First-principles data

compound	space group	case	functional	remark	result
clean (111) surface of platinum	-	Ru atom (bonded to 4 O) of intact adsorbed RuO4, adsorbate coverage of 0.94 per nm²	PBEsol ΔSCF on r²SCAN+rVV10 geometries	its lab check passed, but had no case like this; its calibration, in a metal, may not carry over; less sure for a transition metal in a compound	EB(Ru 3d5/2) (EF = 0, calibrated to one experimental line) 282.61 eV
diamond (Fd-3m) with Te on 0.781% of the C sites (1.4×10²¹ cm⁻³)	-	periodic array of neutral dopants, at the undoped r2SCAN lattice, second-lowest competing form, site symmetry -43m	r2SCAN meta-GGA	not checked against measurements	energy relative to the preferred configuration with 3m site symmetry 0.38 eV; average bond length around Te 1.912 Å; deviation of the tellurium position from the ideal site 0.00 Å; total spin moment per impurity 0.57 μB
gaseous VMe2	-	name: dimethylvanadium	binary-encounter-Bethe (BEB) theory on G0W0 levels//ωB97X-D3(BJ)	not checked against measurements	total electron impact ionisation cross-section at 8 eV 0.00859 Å²; total electron impact ionisation cross-section at 10 eV 0.441 Å²; total electron impact ionisation cross-section at 12 eV 1.22 Å²; total electron impact ionisation cross-section at 15 eV 2.78 Å²; total electron impact ionisation cross-section at 20 eV 5.43 Å²; total electron impact ionisation cross-section at 30 eV 8.87 Å²
amorphous InGaZnO4 of low density (4.75 g/cm³)	-	O atom (neighbours Zn at 1.88 Å (which has 3 O), Zn at 1.95 Å (4 O), In at 2.10 Å (3 O); 4.09 Å from the defect) at an O vacancy holding one H (charge 0; as H on metal; the missing O was bonded to 2 In and 1 Zn; nearest metals In at 2.1 Å, Zn at 2.2 Å, In at 2.4 Å, Ga at 3.1 Å and Ga at 3.8 Å)	r2SCAN meta-GGA	a learned potential made the glass; it may ionize in a larger cell; this form is never the stable one in HSE06	local s spin magnetization inside the PAW sphere 0.011 electrons; p-electron spin moment of the atom within its PAW sphere 0.070 electrons
N₂H₄ adsorbed on Ru(101̄5) precovered with 0.6 cymene per nm²	-	1.69 nm² cell, cymene: p-cymene	r²SCAN+rVV10//rev-vdW-DF2	the same calculation in rev-vdW-DF2 missed its lab check on clean surfaces; the search may have missed a lower arrangement of the layer; the clean surface's cell may differ in width	ΔΔE_ads vs. clean surface (positive = weaker binding) 0.20 eV
stibnite Sb₂S₃	No. 62	Mo(Sb), 4c site, 5-fold coordinated by sulfur, average site–S distance 2.70 Å	r²SCAN+rVV10	-	closest molybdenum–sulfur distance, charge state +3 2.29 Å; distance of the Mo atom from the lattice site, charge +3 0.24 Å; closest molybdenum–sulfur distance, charge state +2 2.31 Å; distance of the Mo atom from the lattice site, charge +2 0.25 Å; closest molybdenum–sulfur distance, charge state +1 2.42 Å; distance of the Mo atom from the lattice site, charge +1 0.32 Å
activated complex through which HfF₄ and BCl₃ exchange ligands in the gas phase to form HfClF₃ and BCl₂F	-	step 2 of 2 on the singlet surface	ωB97X-D3(BJ)	-	separation of the boron and fluorine atoms between which the reaction forms a bond 1.43 Å; Mayer bond order of the B–F bond formed in the reaction 0.84
one C atom on free-standing graphene with a divacancy whose 4 rim atoms are replaced by N and O in turn	-	-	RPBE-D3(0) on r²SCAN+rVV10 geometries	r2SCAN+rVV10 missed the one such barrier measured; only between two bound sites, not for getting free; assumes that the spin changes freely; leaving the opening costs more; changing places with one of the sheet's atoms may be far easier; partly strain, at r2SCAN+rVV10's lattice constant	activation energy for crossing the sheet from the site where it lands 1.25 eV
single interstitial Sn atom in a-SiOCN:H with 11% H	-	in the 0 charge state, mean over the most stable site of each cell	r2SCAN meta-GGA	not checked against measurements; the glass is a bond-switching model	solution energy with bulk tin as the reference state 1.24 eV; solution energy relative to a free tin atom -1.89 eV
an α-In2Se3-type monolayer of AlInS3 (S-Al-S-In-S from the bottom)	-	the polar form is the one with its fourfold metal below, in the reversed form with its fourfold metal above, on the polar form's lattice	DFT-LDA	not checked against measurements	E_VBM − E_vac (top side) -5.723 eV; conduction-band minimum (CBM) measured from the upper-surface vacuum level -4.080 eV
α-cristobalite SiO₂(101) surface with 4.9 single silanol groups per nm²	-	Mo atom (in C6H18MoN3; bonded to 3 N, and to O of the surface) of the adsorbed product of the step O-H* + Mo(NMe2)4 → O-Mo(NMe2)3* + HNMe2, adsorbate coverage of 0.61 per nm²	r²SCAN ΔSCF on r²SCAN+rVV10 geometries	its lab check passed, but had no case like this; its calibration, in a metal, may not carry over; the product may have lower forms; less sure for a transition metal in a compound	Mo 3d5/2 core-level binding energy (CLBE, from the surface's pre-adsorption vacuum level, aligned to one measured peak) 234.58 eV
aqueous Zr–N bond cleavage by HF and H₃O⁺ in the ZrF₃-NHZr(OH)₃ cluster model of an oxidized zirconium nitride surface	-	via initial addition of the incoming ligand to the metal, 1 M etchant as a preformed complex, 3 added explicit waters	ωB97M-V/SMD//B3LYP-D4	this method missed its lab check; includes the metal's uptake of water; the metal may hold too few waters; forms with a further bridge, which can be much lower, were left out	Eel(TS2, Zr–N cleavage) − Eel(separated reactants) -283.6 kJ/mol
amorphous Si₃N₄ with F and NH surface densities of 4.3 and 4.3 nm⁻², respectively	-	etch step (*N)SiF3 + HF(g) + H2O(g) → *NH + H2O(g) + SiF4(g) (HF breaking the last Si-N back bond, with H2O as the proton's relay; once the site has reacted with 2 HF), four-coordinate Si site, Si-F = 1.57/1.57/1.58 Å and Si-N = 1.68 Å in the initial state, 1.68 Å bond dissociates, 1.16 nm² periodic cell	r²SCAN+rVV10	its edge-sharing tetrahedra may be unusually reactive; one patch of a glass that a learned potential made; one site of one small amorphous model; the reference surface relaxed to a lower form; the surface is metastable, as it has a lower form	slab HOMO energy vs. vacuum after reaction, with any gas-phase product removed -5.72 eV; lowest unoccupied energy level of the slab relative to vacuum after the reaction step and removal of any gaseous product -1.51 eV; dipole moment change Δμz per cell (z pointing out of the surface, after minus before the step, any volatile product removed) 0.43 e Å
SrF₂ (111)	-	reaction Sr* + 2 F* + 2 Ga(NMe2)3(g) → Sr vacancy + Sr(NMe2)2(g) + 2 GaF(NMe2)2(g) at a top Sr atom (originally bonded to 7 F), surface unit cell of 1.29 nm²	r²SCAN+rVV10	this method missed its lab check on which materials etch	net reaction energy per atom removed 8.71 eV
clean bixbyite Y₂O₃(111)	-	reaction Y* + 3 HCl(g) + 2 pyridine(g) → Y vacancy holding 3 H + YCl3(py)2(g) (py = pyridine) at a top Y atom (originally bonded to 5 O), surface unit cell of 1.94 nm²	RPBE//r²SCAN+rVV10	not checked against measurements	net reaction energy per atom removed -2.68 eV
gas-phase dissociative ionization e⁻ + Sn(OH)(iPr-amd) → Sn(OH) + iPr-amd⁺ (rearranged) + 2 e⁻	-	iPr-amd: N,N'-diisopropylacetamidinato	PBE0-D3(BJ)//ωB97X-D3(BJ)	not checked against measurements	thermochemical threshold at 0 K 9.08 eV
alpha-Al₂O₃	No. 167	Cl(O)–Zr(Al) center, charge +1, spin 1/2, about C1 symmetry, nucleus: Al with 5 O at 1.77 to 2.03 Å and 1 Cl at 2.13 Å, 4.09 Å from the atom with the most spin	PBEsol on HSE06 geometries	the isotropic part lacks core polarization	isotropic hyperfine parameter a for ²⁷Al 50.2 MHz; b(²⁷Al) = (A∥ − A_iso)/2 2.27 MHz
InP	No. 216	ordered alloy with Ga on 1 of 8 In sites, neutral In₇GaP₈ supercell, space group F4̄3m, uniaxial tension along [111], all other stress components relaxed	DFT (PBEsol)	not checked against measurements; earlier instabilities weren't tested	ideal strength in tension (first peak of the true stress vs. strain curve) 12.0 GPa; engineering strain corresponding to the ideal tensile strength 15 %; change in ideal tensile strength relative to the pure host -4.0 %
the gas-phase dissociative ionization e⁻ + GaMe3(OMe2) → GaMe2(OMe2) + CH3⁺ + 2 e⁻	-	-	CCSD(T)//ωB97X-D3(BJ)	not checked against measurements	thermochemical threshold at 0 K 13.18 eV
AlGaSb₂	No. 115	Hᵢ, ordered alloy	HSE06 hybrid DFT	a lower state may be missing	max. stable charge state q 1 e; lowest stable charge state -1 e
Ti₃SiC₂	No. 194	O trapped at a vacancy of Si, O adjacent to 3 Ti	r2SCAN meta-GGA	rough, from a coarse k-mesh	V_rel 2.0 Å^3
bare h-La₂O₃(0001) slab	-	reaction LaCl3(py)* + 3 H* (on O) → La vacancy holding 3 H + LaCl3(py)(g) (py = pyridine) at a top La atom (originally bonded to 6 O), surface unit cell of 1.20 nm²	r²SCAN+rVV10	not checked against measurements; a state may be metastable	desorption energy (E_des) of the etch product 4.53 eV
the gas-phase oxidative addition MoI4 + CH4 → MoH(CH3)I4	-	-	transition-state theory with Eckart tunneling on PBE0-D3(BJ)//ωB97X-D3(BJ)	the same calculation in ωB97M-V missed its lab check on rates; needs a change of spin, so may be far slower; may be far slower at low pressure; a path in another spin may be far faster	log10 of the high-pressure-limit rate constant (cm³ molecule⁻¹ s⁻¹) for the singlet pathway at 100 °C -41.1; log10 of the high-pressure-limit rate constant (cm³ molecule⁻¹ s⁻¹) for the singlet pathway at 200 °C -35.1; log10 of the high-pressure-limit rate constant (cm³ molecule⁻¹ s⁻¹) for the singlet pathway at 300 °C -31.1; log10 of the high-pressure-limit rate constant (cm³ molecule⁻¹ s⁻¹) for the singlet pathway at 400 °C -28.3
amorphous In-Zn oxide (In:Zn = 5:1)	-	O atom (bonded to 2 In and 1 Zn; 3.25 Å from the defect) at interstitial H (charge -1; as H on metal; nearest metals In at 1.8 Å, In at 2.3 Å, In at 2.4 Å, In at 3.6 Å and In at 3.7 Å)	LAK on r²SCAN geometries	such values missed their lab check; a learned potential made the glass; usually not the lowest form at this charge; includes a lasting rearrangement of the glass	nuclear quadrupole coupling constant C_Q of ¹⁷O 3.35 MHz
a-InGaO (In:Ga = 2:1)	-	O atom (neighbours Ga at 1.99 Å (which has 4 O), In at 2.16 Å (5 O), In at 2.20 Å (5 O), In at 2.28 Å (4 O); 3.99 Å from the defect) at an O vacancy (charge 0; the missing O was bonded to 3 In; nearest metals In at 1.7 Å, In at 2.0 Å, In at 2.2 Å, In at 3.2 Å and In at 3.3 Å), convolved with a 1 eV broadening function, energies calibrated on the observed peak of ZnO	LAK with a full core hole on r²SCAN geometries	not checked against measurements; a learned potential made the glass	absolute height of the 1st of 2 peaks in the oxygen K-edge absorption spectrum 1.02 Mb; maximum cross-section σ_max of O K-edge absorption peak 2 of 2 0.52 Mb
Si₂Cl₆ adsorbed on aminated monoclinic HfO₂(001), with 3.8 bridging NH₂ and 3.8 bridging OH per nm²	-	adsorbed as the whole molecule, 0.95 per square nanometre	rev-vdW-DF2//r²SCAN+rVV10	not checked against measurements; the surface is metastable, as it has a lower form	ΔE_ads (negative means binding) -1.31 eV
gaseous Al(nPr)Cl	-	name: chloro(propyl)aluminium	G0W0@ωB97X-D3(BJ)//ωB97X-D3(BJ)	not checked against measurements	EB of occupied level 1 (numbered from the HOMO, degenerate levels grouped) 7.9 eV; EB of occupied level 2 (numbered from the HOMO, degenerate levels grouped) 10.4 eV; EB of occupied level 3 (numbered from the HOMO, degenerate levels grouped) 11.1 eV; EB of occupied level 4 (numbered from the HOMO, degenerate levels grouped) 11.8 eV; EB of occupied level 5 (numbered from the HOMO, degenerate levels grouped) 12.4 eV; EB of occupied level 6 (numbered from the HOMO, degenerate levels grouped) 12.4 eV
β-Ga₂O₃	-	Rh(Ga), 1 × 10²⁰ charge-neutral defects per cm³ on octahedral gallium sites	PBEsol (partly with r²SCAN force constants) + T-matrix and Boltzmann transport	the same calculation in r2SCAN missed its lab check	mean phonon scattering rate at 1.5 THz due solely to defect-induced IFC changes 0.47 ns⁻¹; mean phonon scattering rate at 2 THz due solely to defect-induced IFC changes 1.8 ns⁻¹; mean phonon scattering rate at 3 THz due solely to defect-induced IFC changes 7.9 ns⁻¹; mean phonon scattering rate at 4 THz due solely to defect-induced IFC changes 25 ns⁻¹; mean phonon scattering rate at 6 THz due solely to defect-induced IFC changes 48 ns⁻¹
interstitially incorporated O₂ molecule in amorphous indium-zinc oxide (In:Zn molar ratio of 1:1)	-	at a site beside a void where it rests at charge 0 as a triplet O2 molecule, with O bonded to no metal, and O bonded to In at 2.41 Å, In at 2.62 Å, Fermi level at the conduction band minimum, against O2 gas	HSE06 (relaxed in HSE06)	a learned potential made the glass; not checked against measurements, and a related check on crystals missed; without dispersion; one site in one model	formation energy at charge 0 1.36 eV; formation energy at charge -2 0.48 eV
amorphous In-Ga-Zn oxide (In:Ga:Zn = 3:2:1)	-	O atom (neighbours Ga at 1.89 Å (which has 4 O), In at 2.22 Å (6 O), Zn at 2.25 Å (5 O), In at 2.46 Å (6 O), In at 2.54 Å (4 O); 3.01 Å from the defect) at an O vacancy (charge 0; the missing O was bonded to 1 In, 1 Ga and 1 Zn; nearest metals In at 1.8 Å, Ga at 2.5 Å, Zn at 2.6 Å, Zn at 2.7 Å and In at 3.3 Å)	LAK with a full core hole on r²SCAN geometries	such values missed their lab check; a learned potential made the glass; it may ionize in a larger cell	defect-induced shift of the same atom's O K-edge onset -0.62 eV; shift of the intensity-weighted mean energy of the O K-edge absorption vs. the same atom with the defect absent -0.05 eV
unsupported 6-cation-layer Hf₀.₅Zr₀.₅O₂ (001) slab cleaved from the antipolar Pbca phase	-	Miller indices w.r.t. a = 10.0, b = 5.2, c = 5.1 Å, alternating Hf/Zr planes, clean, 1 V_O and 1 Sr_Hf per 53 Å², dopants in the outermost cation plane	r²SCAN on r²SCAN+rVV10 geometries	the same calculation in r2SCAN+rVV10 missed its lab check; the doped film is only metastable with the dopants in the middle; includes a rearrangement of a face with the dopants in the middle	Sr dopant segregation energy from the center of the film (negative favors segregation) -2.223 eV per Sr
cation-substituted wurtzite AlN with 25 Mg and 25 Hf atoms per 100 cation sites and all dopants in every other cation layer perpendicular to the c axis	-	Al₂₄Mg₁₂Hf₁₂N₄₈ cell relaxed to zero stress, spatially uniform P reversal passing through the layered hexagonal configuration	HSE06 on r²SCAN+rVV10 geometries	not checked against measurements	activation barrier for ferroelectric switching 44.2 meV per formula unit